DFT results

- orthorhombic ScIn2N3 (space group Cmc21): r2SCAN me* 0.36 m0
- monoclinic Al5SbPAs3 (space group Cm): r2SCAN (remark: doubtful) me* 0.33 m0
- GeSe, 2D sheet: revPBE me* 0.20 m0
- triclinic Al2In4As5P (space group P1): PBE me* 0.03 m0
- CdMgCl4 (space group C2/m), sheet, 2 layers: PBEsol+D3(BJ) me* 0.43 m0
- monoclinic InScGaN3 (space group Cm): LDA me* 0.30 m0
- monoclinic NaLi2Bi3S6 (space group C2/m): PBE me* 0.26 m0
- monoclinic Mg4ZnO5 (space group C2/m): r²SCAN+rVV10 me* 0.35 m0
- monoclinic In2Al2SiO8 (space group C2/m): PBE me* 0.32 m0
- monoclinic Ag10P2S8ICl3 (space group Cm): WC me* 0.21 m0
- monoclinic GeHf2O6 (space group C2): PW91 me* 0.60 m0
- rhombohedral Y3LuO6 (space group R3): PBE me* 0.49 m0
- rhombohedral SnZnS2 (space group R3m), 2D sheet, 1 layer: LDA me* 0.53 m0
- rhombohedral NaLiZrMoO6 (space group R3): revTPSS me* 1.60 m0
- orthorhombic Sb2Se3 (space group Pnma), 2D sheet, 2 layers: LDA (remark: doubtful) me* 0.19 m0
- β-H2NiO2: rev-vdW-DF2 me* 1.54 m0
- monoclinic LaYNb2O8 (space group P2): SCAN me* 1.89 m0
- tetragonal NaSbN2 (space group I-42d): PBEsol me* 0.23 m0
- monoclinic ZrSn2S6 (space group C2/m): LDA (remark: doubtful: the gap is so narrow that the bands may be inverted) me* 0.64 m0
- monoclinic WMoTe4 (space group Cm): rev-vdW-DF2 (remark: doubtful) me* 0.46 m0
- rhombohedral MgZnSnSiO6 (space group R3): PBE me* 0.29 m0
- monoclinic Mg2CdZnO4 (space group Pm): PBEsol me* 0.24 m0
- orthorhombic Ba2Sr2MoRuO8 (space group Amm2): r2SCAN me* 0.69 m0
- monoclinic WMoS4 (space group Cm), 2D sheet, 2 layers: LDA (remark: doubtful) me* 0.77 m0